Calculated properties

When Ni(dmap)2 adsorbed on Al/Ni-terminated NiAl(110) precovered with 7.3 CH3 per nm² (1.64 nm² cell, dmap: 1-dimethylamino-2-propoxide) is calculated with rev-vdW-DF2, the C-C bond length within the adsorbate is 1.52 Å, the longest Ni-O bond length within the adsorbate is 1.83 Å, the C-O bond length within the adsorbate is 1.41 Å, the longest Ni-N bond length within the adsorbate is 1.94 Å and the longest C-N bond length within the adsorbate is 1.50 Å.